Simulation summary

formula  symmetry  method  remark  enthalpy of formation [eV atom⁻¹]
Pt4GeSi3  Pm  r2SCAN+rVV10  doubtful: it includes the strain energy of another functional's geometry  -0.64
MoReS2Te2  P-6m2  PBE+D3(BJ)  -  -0.31